First-principles data

* gaseous PhPO3H2, name: phenylphosphonic acid: r2SCAN-D4//ωB97X-D3(BJ) (remark: not checked against measurements) adiabatic ionization energy 9.11 eV
* gaseous Si(OH)4, name: tetrahydroxysilane: ωB97M-V//ωB97X-D3(BJ) (remark: not checked against measurements) adiabatic ionization energy 10.94 eV